First-principles data

tetragonal ThFe$_2$Si$_2$(100) surface (space group I4/mmm), 6.0 Å thick by DFT-PBEsol -> N(E) within ~0.2 eV of E$_F$ 1.113 states/eV per atom, spin polarization near E$_F$ -23.34 %, highest spin moment of any atom 0.938 μ_B